DFT results

crystal & case & method & remark & calculated mean energy of the minority-spin Sn p level in the gap (above the valence band edge) [eV] & calculated bottom of the minority-spin Sn p level in the gap (above the valence band edge) [eV] & calculated top of the minority-spin Sn p level in the gap (above the valence band edge) [eV] & filling of the minority-spin Sn p level in the gap [%] & share on Sn of the minority-spin Sn p level in the gap [%] \\
\hline
InP:Sn (F-43m, N_Sn = 6.1×10²⁰ cm⁻³, 3.12% of P sites) & periodic array of neutral dopants, at the undoped r2SCAN+rVV10 lattice, no spin-orbit coupling & TASK on r2SCAN geometries & not checked against measurements; its carriers are neither clearly free nor bound; the valence band edge is ill-defined & 0.040 & -0.15 & 0.25 & 92 & 27 \\